Crystal, Symmetry, System, Theory, Remark, ΔBE(Al 2p) vs. defect-free bulk [eV]
alpha-Al2O3, R-3c, "C on Al's site next to interstitial H, charge 0, atom: Al with 6 O at 1.77 to 2.23 Å, 2.7 Å from the defect", PBEsol ΔSCF on r2SCAN geometries, "such values missed their lab check, which had only other elements", 0.00